a-Hf0.86Si0.08Al0.06O1.97 by r²SCAN with HSE06's shift (remark: a learned potential made the glass) => computed E_Tauc 5.62 eV, refractive index at 633 nm 2.020
a-Ti0.39Hf0.31Si0.3O2 by r²SCAN with HSE06's shift (remark: a learned potential made the glass) => computed E_Tauc 4.36 eV, refractive index at 633 nm 1.994
amorphous Hf78Mg22 oxide by r²SCAN+rVV10 (remark: a learned potential made the glass) => volumetric mass density 8.588 g/cm³, elastic modulus 156 GPa, avg. CN of cations 6.14, mean bond distance 2.095 angstrom, formation energy E_f -3.61 eV atom⁻¹
a-Hf0.85Si0.08Zr0.07O2 by DFT-r2SCAN (remark: a learned potential made the glass) => static dielectric constant 19.0
a-La0.35Zr0.3Si0.2Hf0.15O1.825 by r²SCAN+rVV10 (remark: a learned potential made the glass) => volumetric mass density 5.831 g/cm³, elastic modulus 104 GPa, avg. CN of cations 6.17, mean bond distance 2.217 angstrom, formation energy E_f -3.60 eV atom⁻¹
amorphous Si81Al10Ca9 oxynitride with 33% N by DFT-r2SCAN (remark: a learned potential made the glass) => static dielectric constant 7.43
a-Si0.65Zr0.25Mg0.05Ti0.05O1.95 by r²SCAN with HSE06's shift (remark: a learned potential made the glass) => computed E_Tauc 5.07 eV, refractive index at 633 nm 1.689
a-In0.66Ga0.26Sn0.08O1.54 by r²SCAN+rVV10 (remark: a learned potential made the glass) => volumetric mass density 6.506 g/cm³, elastic modulus 106 GPa, avg. CN of cations 5.45, mean bond distance 2.094 angstrom, formation energy E_f -1.84 eV atom⁻¹
a-Sn0.45In0.39Ga0.16O1.72 by DFT-r2SCAN (remark: a learned potential made the glass) => static dielectric constant 14.3
a-Si0.61O0.05H0.34 (mass density 1.906 g cm⁻³) by DFT-r2SCAN (remark: a learned potential made the glass) => static dielectric constant 9.35
a-Si0.78B0.22O1.89 by r²SCAN+rVV10 (remark: a learned potential made the glass) => volumetric mass density 2.144 g/cm³, elastic modulus 54.5 GPa, avg. CN of cations 3.77, mean bond distance 1.575 angstrom, formation energy E_f -2.88 eV atom⁻¹
a-Ge0.21Te0.17S0.62 by r²SCAN with HSE06's shift (remark: a learned potential made the glass) => refractive index at 1550 nm 2.339